First-principles data

the aqueous cleavage of the Ga-N bond of Ga(NH2)2(NH3)-NHGa(NH2)2(NH3) (a cluster model of GaN) by H3PO4, 3 further explicit waters, etchant at 1 mol/L, a path on which the metal first binds the new group | r2SCAN-D4/SMD//B3LYP-D4 (remark: this method missed its lab check; includes the metal's uptake of water; the metal may hold too few waters; forms with a further bridge, which can be much lower, were left out) | ΔG of the reactant complex vs. separated reactants (25 °C): -267.8 kJ/mol | Gibbs free energy of the first transition state (Ga-O bond formation) relative to the separated reactants at 25 °C: -248.6 kJ/mol | Gibbs energy with respect to the infinitely separated reactants of the intermediate with the bond intact and a new group other than water coordinated to the metal at 25 °C: -295.1 kJ/mol | Gibbs free energy of TS2 (Ga–N bond cleavage) relative to the separated reactants at 25 °C: -252.8 kJ/mol | relative Gibbs energy of the post-reaction complex (25 °C, separated reactants as zero): -298.6 kJ/mol
Al3 As4 In1 (P-43m, #215), potassium-on-aluminum substitution, an ordered alloy | HSE06 | (0/1+) charge transition level above the VBM: 0.30 eV | (0/1+) charge transition level below the CBM: 1.85 eV | (1-/0) charge transition level above the VBM: 0.76 eV | (1-/0) charge transition level below the CBM: 1.40 eV | (2-/1-) charge transition level above the VBM: 1.07 eV | (2-/1-) charge transition level below the CBM: 1.08 eV
amorphous InGaZnO_x (In/Ga/Zn molar ratio 2/3/1), O atom (of a hydroxyl; neighbours In at 2.09 Å (which has 6 O), Ga at 2.15 Å (5 O), In at 2.29 Å (6 O); H at 0.978 Å; 0.98 Å from the defect) at interstitial H (charge +1; as a hydroxyl; nearest metals Ga at 2.5 Å, In at 2.6 Å, Ga at 2.7 Å, In at 2.9 Å and Ga at 2.9 Å) | LAK with a full core hole on r2SCAN geometries (remark: such values missed their lab check; a learned potential made the glass) | O K-edge NEXAFS onset shift referenced to the same atom without the defect: 1.63 eV | O K-edge absorption centroid shift relative to the same atom without the defect: 1.14 eV
reaction Si3H8* → SiH3SiHSiH3* + H* on Si-terminated tetragonal WSi2(112) precovered with 4.8 CH3 per nm², 1.24 nm² cell | optB88-vdW//rev-vdW-DF2 (remark: the same calculation in rev-vdW-DF2 missed its lab check on clean surfaces' barriers; the barrier may be too high, as the path starts above the reactants' lowest state; the surface itself rearranges; the layer rearranges into a higher form than its reference, and a lower one may exist) | forward barrier E_a,fwd, referenced to the adsorbed reactant: 1.31 eV | apparent activation barrier, referenced to the gas-phase reactant: 0.79 eV | change in apparent activation energy relative to the clean surface, both measured from the gas phase: 1.03 eV
fluorinated monoclinic ZrO2(-111), with 18.0 F per nm², reaction ZrCl3* + F* → Zr vacancy + ZrFCl3(g) at a top Zr atom (originally bonded to 6 F; already out on the surface, 6.4 Å from its lattice site), in a rebuilt form of the surface, 1.33 nm² cell | r2SCAN+rVV10 (remark: not checked against measurements; the surface has many rebuilt forms, and lower ones may exist; the surface is metastable, as it has a lower form) | desorption energy (E_des) of the etch product: 2.39 eV
Al (Fm-3m, #225), one phosphorus atom captured by a single vacancy, vacancies in equilibrium, under 1 bar of P2, if no compound forms | r2SCAN+rVV10 on rescaled r2SCAN geometries (remark: not checked against measurements; beyond the dilute limit, so only a formal value) | log₁₀ solubility of P (P/host atomic ratio) at 100 °C: 3.1 | log₁₀ solubility of P (P/host atomic ratio) at 400 °C: 0.5 | log₁₀ solubility of P (P/host atomic ratio) at 800 °C: -0.7
reaction of Hf(OH)F2–OHf(OH)3 (model compound for HfO2) with HF and the H3O⁺ ion that cleaves the Hf–O linkage in water, 3 further explicit waters, etchant at 1 mol/L, its parts already together, a path on which the metal first binds the new group | PBE0-D3(BJ)/SMD//B3LYP-D4 (remark: this method missed its lab check; a structure keeps a stray imaginary mode; includes the metal's uptake of water; the metal may hold too few waters; forms with a further bridge, which can be much lower, were left out) | Gibbs free energy of the first transition state (Hf-F bond formation) relative to the separated reactants at 25 °C: -99.7 kJ/mol
InF3 (01-12), reaction In* + 3 F* + 3 H2O(g) → In vacancy + In(OH)3(g) + 3 HF(g) at a top In atom (originally bonded to 6 F), 1.17 nm² cell | RPBE//r2SCAN+rVV10 (remark: r2SCAN+rVV10 missed its lab check on which materials etch) | overall ΔE per removed atom: 4.23 eV